First-principles data

Task: estimate the DFT (r2SCAN) result for EuGe3 (P6_3/mmc, no. 194).
Answer: average QTAIM atomic volume of Eu 19.9 Å3 and average QTAIM atomic volume of Ge 22.4 Å3

Q: What does DFT (r2SCAN) give for Mg3Rh (P63cm)?
A: The average QTAIM atomic volume of Mg is 7.4 Å3 and the average QTAIM atomic volume of Rh is 51.5 Å3.

Task: estimate the DFT (r2SCAN) result for Ga2InMg3 (P4/mmm, no. 123).
Answer: average QTAIM atomic volume of Mg 7.2 Å3, average QTAIM atomic volume of In 34.5 Å3 and average QTAIM atomic volume of Ga 31.8 Å3

Task: estimate the DFT (r2SCAN) result for Sc3Pd12Al (P4/mmm).
Answer: average QTAIM atomic volume of Sc 9.9 Å3, average QTAIM atomic volume of Pd 17.4 Å3 and average QTAIM atomic volume of Al 7.5 Å3

Task: estimate the r²SCAN+U result for perovskite PuCrO3.
Answer: average QTAIM atomic volume of Cr 7.3 Å3, average QTAIM atomic volume of Pu 16.9 Å3 and average QTAIM atomic volume of O 11.1 Å3

Task: estimate the DFT (r2SCAN) result for IrRh5Hf4 (C2/m, no. 12).
Answer: average QTAIM atomic volume of Hf 12.4 Å3, average QTAIM atomic volume of Rh 18.6 Å3 and average QTAIM atomic volume of Ir 21.1 Å3

Task: estimate the DFT (r2SCAN) result for BiPt5Pd2 (Pbam, no. 55).
Answer: average QTAIM atomic volume of Pd 14.5 Å3, average QTAIM atomic volume of Pt 16.9 Å3 and average QTAIM atomic volume of Bi 16.6 Å3

Q: What does DFT (r2SCAN) give for Re2AgRbO8 (C2/m, no. 12)?
A: The average QTAIM atomic volume of Rb is 26.6 Å3, the average QTAIM atomic volume of Ag is 18.9 Å3, the average QTAIM atomic volume of Re is 11.7 Å3 and the average QTAIM atomic volume of O is 17.0 Å3.

Q: What does DFT (r2SCAN) give for Cu4Ca3Si2 (C2/m, no. 12)?
A: The average QTAIM atomic volume of Ca is 14.4 Å3, the average QTAIM atomic volume of Cu is 21.0 Å3 and the average QTAIM atomic volume of Si is 24.0 Å3.

Task: estimate the DFT (r2SCAN) result for V6YGe6 (P6/mmm, no. 191).
Answer: average QTAIM atomic volume of Y 14.2 Å3, average QTAIM atomic volume of V 11.5 Å3 and average QTAIM atomic volume of Ge 19.4 Å3

Q: What does DFT (r2SCAN) give for Al3Ca3SbSi2O14 (P321, no. 150)?
A: The average QTAIM atomic volume of Ca is 12.4 Å3, the average QTAIM atomic volume of Al is 3.5 Å3, the average QTAIM atomic volume of Sb is 8.6 Å3, the average QTAIM atomic volume of Si is 2.8 Å3 and the average QTAIM atomic volume of O is 15.2 Å3.

Task: estimate the DFT (r2SCAN) result for Sc2C (Pnnm, no. 58).
Answer: average QTAIM atomic volume of Sc 15.1 Å3 and average QTAIM atomic volume of C 20.8 Å3

Q: What does DFT (r2SCAN) give for In2AuPd2 (Cmc2_1, no. 36)?
A: The average QTAIM atomic volume of Pd is 18.2 Å3, the average QTAIM atomic volume of Au is 20.7 Å3 and the average QTAIM atomic volume of In is 16.6 Å3.

Q: What does DFT (r2SCAN) give for ZnPt3Mn2 (P4/mmm, no. 123)?
A: The average QTAIM atomic volume of Mn is 10.2 Å3, the average QTAIM atomic volume of Pt is 18.8 Å3 and the average QTAIM atomic volume of Zn is 10.2 Å3.

Q: What does DFT (r2SCAN) give for Sn2La8Si (C2/m, no. 12)?
A: The average QTAIM atomic volume of La is 29.8 Å3, the average QTAIM atomic volume of Sn is 41.0 Å3 and the average QTAIM atomic volume of Si is 33.5 Å3.

Task: estimate the r²SCAN+U result for Cu3SrO4 (Pm-3n, no. 223).
Answer: average QTAIM atomic volume of Sr 13.4 Å3, average QTAIM atomic volume of Cu 10.9 Å3 and average QTAIM atomic volume of O 11.4 Å3

Q: What does r²SCAN+U give for Ac2MnInO6 (C2/m)?
A: The average QTAIM atomic volume of Mn is 7.8 Å3, the average QTAIM atomic volume of In is 10.9 Å3, the average QTAIM atomic volume of Ac is 20.9 Å3 and the average QTAIM atomic volume of O is 12.9 Å3.

Task: estimate the DFT (r2SCAN) result for CoFeP2 (P2_1/m, no. 11).
Answer: average QTAIM atomic volume of Fe 9.1 Å3, average QTAIM atomic volume of Co 9.5 Å3 and average QTAIM atomic volume of P 13.0 Å3

Q: What does r²SCAN+rVV10 give for C2H3CuN4S (P21/c)?
A: The average QTAIM atomic volume of Cu is 13.3 Å3, the average QTAIM atomic volume of C is 8.0 Å3, the average QTAIM atomic volume of N is 10.8 Å3, the average QTAIM atomic volume of H is 5.5 Å3 and the average QTAIM atomic volume of S is 23.6 Å3.

Q: What does DFT (r2SCAN) give for Au2Pt2Sr3Ge4 (Immm, no. 71)?
A: The average QTAIM atomic volume of Sr is 18.9 Å3, the average QTAIM atomic volume of Pt is 23.6 Å3, the average QTAIM atomic volume of Au is 30.5 Å3 and the average QTAIM atomic volume of Ge is 21.4 Å3.

Task: estimate the r²SCAN+rVV10 result for NiNb2S6 (C2/m, no. 12).
Answer: average QTAIM atomic volume of Ni 12.0 Å3, average QTAIM atomic volume of Nb 11.7 Å3 and average QTAIM atomic volume of S 22.6 Å3

Q: What does DFT (r2SCAN) give for AlIrHf (Cmcm, no. 63)?
A: The average QTAIM atomic volume of Hf is 13.4 Å3, the average QTAIM atomic volume of Ir is 29.5 Å3 and the average QTAIM atomic volume of Al is 8.1 Å3.

Q: What does DFT (r2SCAN) give for In2BaGe2 (I4/mmm, no. 139)?
A: The average QTAIM atomic volume of Ba is 28.7 Å3, the average QTAIM atomic volume of In is 26.0 Å3 and the average QTAIM atomic volume of Ge is 27.5 Å3.

Task: estimate the DFT (r2SCAN) result for Ni12B5As (Immm, no. 71).
Answer: average QTAIM atomic volume of Ni 9.8 Å3, average QTAIM atomic volume of B 6.8 Å3 and average QTAIM atomic volume of As 13.8 Å3